First-principles data

Sr2MgZn(CN2)4 (Pban)
functional: r²SCANh
formation energy: -0.7 eV per atom

Sc2TeSe2 (Immm)
functional: HSE06+D3
formation energy: -1.8 eV per atom

triclinic Mo<sub>4</sub>O<sub>14</sub>Zr (P-1, No. 2)
functional: rev-vdW-DF2
formation energy: -2.3 eV per atom

orthorhombic Po<sub>5</sub>Th (Cmcm, No. 63)
functional: r²SCAN+D4
formation energy: -0.6 eV per atom

tetragonal BeO<sub>7</sub>Si<sub>2</sub>Sr<sub>2</sub> (P-42<sub>1</sub>m, No. 113)
functional: r2SCAN
formation energy: -3.2 eV per atom

LaCuAs2 (P4/nmm)
functional: r2SCAN
formation energy: -1.0 eV per atom

hexagonal BeNiO<sub>3</sub> (P6<sub>3</sub>/mmc, No. 194)
functional: r²SCAN+U
formation energy: -1.6 eV per atom

Cs2ZnSnTe4 (Cc)
functional: r²SCAN+rVV10
formation energy: -0.8 eV per atom

monoclinic GePb<sub>2</sub>SnTe<sub>4</sub> (Cm, No. 8)
functional: HSE06
formation energy: -0.3 eV per atom

orthorhombic Co<sub>5</sub>Ge<sub>5</sub>Li<sub>3</sub>Ti<sub>3</sub>V<sub>2</sub> (Imm2, No. 44)
functional: r²SCAN+rVV10
formation energy: -0.5 eV per atom

monoclinic Pb<sub>2</sub>SbTe<sub>8</sub>Y<sub>3</sub> (C2/m, No. 12)
functional: r²SCAN+rVV10
formation energy: -1.0 eV per atom

orthorhombic BaFeN<sub>3</sub> (Cmcm, No. 63)
functional: r2SCAN
formation energy: -0.5 eV per atom